Q: What does DFT-r2SCAN give for an O atom (bonded to 2 In, 1 Ga and 1 Zn at 1.87 to 2.52 Å) in a-InGaZnO4 cooled at a rate of 3 × 10¹² K/s (defect-free quenched configuration #4) (remark: such values missed their lab check; a learned potential made the glass)?
A: The electric quadrupole coupling constant C_Q of the O-17 nucleus is -2.62 MHz and the electric-field-gradient (EFG) asymmetry η is 0.61.